Calculated properties

Zn₄TeSe₂S (space group I4̄2m, tetragonal); GW (G0W0@r2SCAN); calculated electronic band gap: 2.6 eV
FeAl₂Cl₈ (space group C2/m, monoclinic); HSE06; calculated electronic band gap: 4.1 eV
Sr2CuAgAs2 (space group P-6m2); HSE06; calculated electronic band gap: 0.6 eV
SrCrO4 (space group Cmcm); HSE06; calculated electronic band gap: 3.9 eV; vs observed: SrCrO4 (P21/c): band gap = 2.44 eV
Sr₃Ca₂Bi₃ (space group P6₃/mcm, hexagonal); HSE06; calculated electronic band gap: 0.0 eV
LaMg₁₀Pd₂ (space group Fmmm, orthorhombic); r2SCAN; calculated electronic band gap: 0.0 eV
Li₆CoBr₈ (space group Fm3̄m, cubic); r2SCAN+U; calculated electronic band gap: 2.9 eV
AcAg₂BS₄ (space group I222, orthorhombic); HSE06; calculated electronic band gap: 1.5 eV